We ran HSE06 on substitutional Cr on the Zn site in zincite (ZnO) (charge +1, spin 3/2, about Cs symmetry, nucleus: Zn with 4 O at 1.96 to 2.04 Å, 3.28 Å from the atom with the most spin, mean of 3 alike) and found that its quadrupole coupling eQVzz/h of ⁶⁷Zn is 11.0 MHz, its field-gradient asymmetry η is 0.28, its net spin on the atom (in its Voronoi cell) is 0.003 electrons, its net s spin on the atom (in its PAW sphere) is 0.002 electrons and its net p spin on the atom (in its PAW sphere) is 0.001 electrons.